aqueous cleavage of the Si-O bond of SiF-O at a bridgehead of the cage Si(OSiH2O)3SiH (a cluster model of SiO2) by HF, with 3 extra explicit water molecules and 1 M etchant, via an associative route by ωB97M-V/SMD//B3LYP-D4 (remark: this method missed its lab check) → electronic energy of the product complex relative to the isolated reactants -44.7 kJ mol⁻¹
the aqueous cleavage of the Si-O bond of Si(OH)2F-OSi(OH)3 (a cluster model of SiO2) by H3PO4, 4 further explicit waters, etchant at 1 mol/L, associative path by ωB97M-V/SMD//B3LYP-D4 (remark: this method missed its lab check) → electronic energy of the product complex relative to the isolated reactants -48.9 kJ mol⁻¹
the aqueous cleavage of the Si-Si bond of SiHF2-SiH3 (a cluster model of silicon) by F⁻ with NH4⁺, 3 further explicit waters, etchant at 1 mol/L, its parts already together, associative path by ωB97M-V/SMD//B3LYP-D4 (remark: this method missed its lab check) → electronic energy of the product complex relative to the isolated reactants -192.3 kJ mol⁻¹
H₃PO₄ attack on a Si(OSiH₃)(OH)₂-OSiH₃ cluster representing SiO₂ with Si–O bond rupture in aqueous medium, with 2 extra explicit water molecules and 1 M etchant, via an associative route by ωB97M-V/SMD//B3LYP-D4 (remark: this method missed its lab check) → electronic energy of the product complex relative to the isolated reactants -33.9 kJ mol⁻¹
Si(NH₂)₂(OH)-NHSiH₃ + HF reaction in water (Si–N bond breaking, silicon nitride cluster model), etchant at 1 mol/L, no additional explicit waters, associative path by ωB97M-V/SMD//B3LYP-D4 (remark: this method missed its lab check) → electronic energy of the product complex relative to the isolated reactants -102.0 kJ mol⁻¹
HF attack on a WO₂(OH)-OWO₂OH cluster representing WO₃ with W–O bond rupture in aqueous medium, 3 additional explicit water molecules, 1 M etchant, pathway in which the metal first binds the incoming group by ωB97M-V/SMD//B3LYP-D4 (remark: this method missed its lab check; includes the metal's uptake of water; the metal may hold too few waters; forms with a further bridge, which can be much lower, were left out) → electronic energy of the product complex relative to the isolated reactants -109.3 kJ mol⁻¹
H₃O⁺-mediated Si–N hydrolysis in the SiN_x cluster model Si(OH)₃-NHSiH₃ in aqueous acid, with 4 extra explicit water molecules and 1 M etchant, via an associative route by ωB97M-V/SMD//B3LYP-D4 (remark: this method missed its lab check) → electronic energy of the product complex relative to the isolated reactants -103.1 kJ mol⁻¹
W-O bond breaking by OH⁻(aq) in WO₃ modeled as a WO₂(OH)-OWO₂OH cluster, reactants plus 3 explicit H2O, etchant conc. 1 M, hydrolysis route by ωB97M-V/SMD//B3LYP-D4 (remark: this method missed its lab check; includes the metal's uptake of water; the metal may hold too few waters; forms with a further bridge, which can be much lower, were left out) → electronic energy of the product complex relative to the isolated reactants -185.5 kJ mol⁻¹
aqueous cleavage of the Si-Sb bond of Si(OH)3-SbH2 (a cluster model of antimony-doped silicon) by water, associative route in pure H₂O, 3 explicit waters in addition to the reactants by ωB97M-V/SMD//B3LYP-D4 (remark: this method missed its lab check) → electronic energy of the product complex relative to the isolated reactants -113.6 kJ mol⁻¹
reaction in which HF, acting with the H₃O⁺ cation, splits the Ti–O bond of TiF₃–OSi(OH)₃ (a cluster model of titanium silicate) in water, 3 additional explicit water molecules, 1 M preassociated etchant, incoming ligand binds to the metal first by ωB97M-V/SMD//B3LYP-D4 (remark: this method missed its lab check; includes the metal's uptake of water; the metal may hold too few waters; forms with a further bridge, which can be much lower, were left out) → electronic energy of the product complex relative to the isolated reactants -120.8 kJ mol⁻¹
Si–O bond breaking in Si(OH)₃-OGa(OH)₂(H₂O) (a cluster representing gallium silicate) via H₃O⁺-assisted hydrolysis in water, with 3 extra explicit water molecules and 1 M etchant, via an associative route by ωB97M-V/SMD//B3LYP-D4 (remark: this method missed its lab check; includes the metal's uptake of water; the metal may hold too few waters; forms with a further bridge, which can be much lower, were left out) → electronic energy of the product complex relative to the isolated reactants -78.4 kJ mol⁻¹
cleavage by aqueous H₃PO₄ of the Nb–N bond in a NbO(OH)₂-NHNbO(OH)₂ cluster modeling the oxidized surface of niobium nitride, 3 additional explicit water molecules, 1 M etchant, pathway in which the metal first binds the incoming group by ωB97M-V/SMD//B3LYP-D4 (remark: this method missed its lab check; includes the metal's uptake of water; the metal may hold too few waters; forms with a further bridge, which can be much lower, were left out) → electronic energy of the product complex relative to the isolated reactants -245.9 kJ mol⁻¹